Computed values

[HSE06] zinc-blende ZnS (F-43m), Ag on Zn's site: distance from the Ag atom to its nearest neighbour, S (charge +1) = 2.42 Å, displacement of the Ag atom from the lattice site (charge +1) = 0.04 Å, distance from the Ag atom to its nearest neighbour, S (charge 0) = 2.44 Å, displacement of the Ag atom from the lattice site (charge 0) = 0.02 Å, distance from the Ag atom to its nearest neighbour, S (charge -1) = 2.44 Å, displacement of the Ag atom from the lattice site (charge -1) = 0.07 Å